Simulation summary

* Cu3OF5 (space group P-1): DFT-r2SCAN NN Cu–O separation 1.85 angstrom, NN Cu–F separation 1.91 angstrom
* YRuRhSi2 (space group I-4m2): DFT-r2SCAN NN Rh–Si separation 2.37 angstrom, NN Ru–Si separation 2.37 angstrom, NN Y–Si separation 3.16 angstrom
* AgMnTe2 (space group Ibam): r2SCAN+rVV10 NN Mn–Te separation 2.68 angstrom, NN Ag–Te separation 2.84 angstrom
* Sc4FeIn3 (space group P4/mmm, No. 123): DFT-r2SCAN NN Sc–Fe separation 2.77 angstrom, NN Sc–In separation 3.11 angstrom
* Ni3Rh8 (space group C2/m): DFT-r2SCAN NN Ni–Rh separation 2.56 angstrom, Rh–Rh nearest-neighbor distance 2.61 angstrom
* BaScSe3 (space group C2/m): r2SCAN+rVV10 Se–Se nearest-neighbor distance 2.43 angstrom, NN Sc–Se separation 2.53 angstrom, NN Ba–Se separation 3.17 angstrom
* Mg6Ni2Rh (space group Immm): DFT-r2SCAN Ni–Ni nearest-neighbor distance 2.27 angstrom, NN Mg–Ni separation 2.54 angstrom, NN Mg–Rh separation 2.70 angstrom
* Na4US5 (space group I4/m, No. 87): DFT-r2SCAN NN U–S separation 2.51 angstrom, NN Na–S separation 2.78 angstrom
* Cs8BeZr6Br20 (space group Fm-3m, No. 225): r2SCAN+rVV10 NN Be–Zr separation 2.39 angstrom, NN Zr–Br separation 2.75 angstrom, NN Cs–Br separation 3.28 angstrom
* Cs3Y2ScSe6 (space group C2/m, No. 12): r2SCAN+rVV10 NN Sc–Se separation 2.76 angstrom, NN Y–Se separation 2.87 angstrom, NN Cs–Se separation 3.52 angstrom
* CsGeF5 (space group Imma): DFT-r2SCAN NN Ge–F separation 1.76 angstrom, NN Cs–F separation 3.02 angstrom
* CsGdZnTeSe2 (space group Cmcm, No. 63): r2SCAN+rVV10 NN Zn–Se separation 2.44 angstrom, NN Zn–Te separation 2.71 angstrom, NN Gd–Se separation 2.90 angstrom, NN Cs–Se separation 3.64 angstrom